Simulation summary

* Nb$_{12}$Pd$_{3}$In (space group Pmmm): r2SCAN absorption cross section per particle volume (C$_{abs}$/V) for a small sphere immersed in water, 400 to 700 nm 11 μm²/μm³, absorption cross section per particle volume (C$_{abs}$/V) for a small sphere immersed in water, 700 to 1350 nm 3.0 μm²/μm³
* CuIrSiS$_{4}$ (space group Imma): r2SCAN bulk modulus B 118 GPa
* BiSF (space group P63mc): r2SCAN C$_{11}$ 108 GPa, C$_{12}$ 44.2 GPa, C$_{13}$ 38.5 GPa, C$_{33}$ 42.8 GPa, C$_{44}$ 11.0 GPa
* Hf$_{3}$Ru$_{3}$GeSi$_{2}$ (space group P-62m): r2SCAN germanium 4p occupation number per atom 2.8, E$_{F}$-referenced center of mass of the occupied Ge 4p partial DOS -4.28 eV, silicon 3p occupation number per atom 3.0, E$_{F}$-referenced center of mass of the occupied Si 3p partial DOS -3.67 eV
* Zr$_{5}$Zn$_{3}$ (space group P4/mmm): r2SCAN unscreened intraband plasma energy 3.27 eV, lowest of the three principal unscreened plasma energies 2.01 eV, lowest plasmon energy 15.52 eV, solar absorptance at zero transmittance 43 %, daylight transmittance of a 10 nm film 18 %, bandwidth of hyperbolic dispersion 0.00 eV
* C₂H₂AgN₃ (space group No. 2): r2SCAN+rVV10 hull distance 272 meV/atom, atomization energy per atom 4.58 eV atom⁻¹, volumetric mass density 3.18 g cm⁻³
* Ba2Au3As (space group Fmmm): r2SCAN arsenic 4p occupation number per atom 4.4, E$_{F}$-referenced center of mass of the occupied As 4p partial DOS -2.64 eV
* Na2CePrS4 (space group P2/m): r2SCAN shifted to the HSE06 gap refractive index extrapolated to infinite wavelength 2.07, high-frequency dielectric constant 4.28, refractive index n (λ = 589 nm) 2.13, optical anisotropy Δn in the long-wavelength limit 0.109, Δn at 589 nm 0.128, Abbe number V$_{d}$ 22
* NaY(PO$_{4}$)F (space group C2/m): r2SCAN Bader partial charge averaged over Na sites 0.90 e, Bader partial charge averaged over Y sites 2.37 e, Bader partial charge averaged over P sites 3.88 e, Bader partial charge averaged over O sites -1.58 e, Bader partial charge averaged over F sites -0.84 e
* BaCu(SeO3)2 (space group C2/c): r2SCAN shifted to the HSE06 gap refractive index for 589 nm light polarised at an angle of 32° to the a-axis 1.69, index of refraction at 589 nm for light polarized 31° from the c-axis 1.85, refractive index n$_{b}$ at 589 nm 1.88
* Al₇Au₃Tb (space group No. 167): r2SCAN N_5d(E$_{F}$) of Tb in states/(eV·Tb atom) 0.28, N_5d(E$_{F}$) of Au in states/(eV·Au atom) 0.035, N_3p(E$_{F}$) of Al in states/(eV·Al atom) 0.15
* Sr$_{2}$CaNbO$_{6}$ (space group P2$_{1}$/c): r2SCAN saturation magnetisation μ_0M_s 0.081 T, spin polarisation at the Fermi level -100 %
* La$_{2}$Rh$_{3}$As (space group R-3m): r2SCAN bandwidth of hyperbolic dispersion 0.00 eV, interband ε$_{2}$ averaged over 800–2500 nm 35
* Ca$_{3}$Ti$_{5}$O$_{12}$ (space group C2/c): r2SCAN+U avg. Bader vol. (Ca) 11.6 Å^3, avg. Bader vol. (Ti) 8.2 Å^3, avg. Bader vol. (O) 14.5 Å^3
* LaYBiAs (space group R3m): r2SCAN+rVV10 DOS(E$_{F}$) 0.11 per eV per atom
* HfCoRuGa (space group F-43m): r2SCAN C$_{11}$ 342 GPa, C$_{12}$ 139 GPa, C$_{44}$ 108 GPa
* Ga$_{2}$TeSe$_{2}$ (space group Cc): r2SCAN+rVV10 m*$_{DOS}$ (electrons) 0.47 m_0, conduction band effective density of states N$_{c}$ at 300 K 8.2e+18 cm⁻³, ΔE to next CB 0.00 eV, hole mass 0.86 m_0, valence-band density-of-states effective mass 1.4 m_0, N$_{V}$ (300 K) 4.2e+19 cm⁻³
* La8ZnBi5 (space group I-4): r2SCAN+rVV10 C$_{11}$ 88.8 GPa, C$_{12}$ 31.5 GPa, C$_{13}$ 22.4 GPa, C$_{33}$ 80.3 GPa, C$_{44}$ 18.2 GPa, C$_{66}$ 20.2 GPa
* Y$_{3}$SnSe$_{6}$ (space group Cmc2$_{1}$): r2SCAN+rVV10 DOS(E$_{F}$) 0.16 per eV per atom
* ZnNiOS (space group P6$_{3}$mc): r2SCAN m*$_{DOS}$ (electrons) 4.1 m_0, conduction band effective density of states N$_{c}$ at 300 K 2.1e+20 cm⁻³, energy separation to the next conduction band of the same spin 0.00 eV, hole mass 1.8 m_0, valence-band density-of-states effective mass 4.5 m_0, N$_{V}$ (300 K) 2.4e+20 cm⁻³
* CaSbAs (space group Cmcm): r2SCAN+rVV10 avg. Bader vol. (Ca) 14.3 Å^3, avg. Bader vol. (Sb) 32.6 Å^3, avg. Bader vol. (As) 29.6 Å^3
* VRhIrZn (space group F-43m): r2SCAN unscreened intraband plasma energy 2.84 eV, lowest plasmon energy 15.16 eV, solar absorptance at zero transmittance 42 %, daylight transmittance of a 10 nm film 13 %, interband ε$_{2}$ averaged over 800–2500 nm 31
* In$_{3}$Ga$_{11}$ (space group Immm): r2SCAN DOS(E$_{F}$) 0.39 per eV per atom
* Ca$_{2}$GaTaO$_{6}$ (space group C2/m): r2SCAN hole eff. mass (b direction) 1.3 m_0, c-axis hole effective mass 1.4 m_0, effective mass of holes normal to the (100) plane 16 m_0
* Sr3PtGa2 (space group Pnma): r2SCAN Pt–Ga nearest-neighbor distance 2.56 Å, Sr–Pt nearest-neighbor distance 3.15 Å, Sr–Ga nearest-neighbor distance 3.21 Å
* AgSbCl$_{6}$ (space group C2/m): r2SCAN+rVV10 shifted to the HSE06 gap calculated E$_{onset}$ − E$_{g}$ 1.06 eV, E$_{onset}$ (direct absorption, α = 10/μm) 3.12 eV, α at 589 nm (direct transitions only) 0.00 per μm, ideal solar cell efficiency η (thickness L = 0.5 μm, direct absorption) 7.9 %
* Rb5AuCl4 (space group I4/mmm): r2SCAN+rVV10 E$_{f}$ -1.84 eV atom⁻¹
* CaTiAs$_{2}$ (space group R3m): r2SCAN E$_{f}$ -1.12 eV atom⁻¹
* Y$_{4}$P$_{3}$ (space group R-3m): r2SCAN+rVV10 DOS(E$_{F}$) 0.29 per eV per atom
* GdAgW$_{2}$O$_{8}$ (space group C2/m): HSE06 calculated VBM–CBM gap 4.49 eV
* MnCuZnGa (space group F-43m): r2SCAN calculated VBM–CBM gap 0.00 eV
* La3InTe2 (space group Immm): r2SCAN+rVV10 interband ε$_{2}$ averaged over 800–2500 nm 22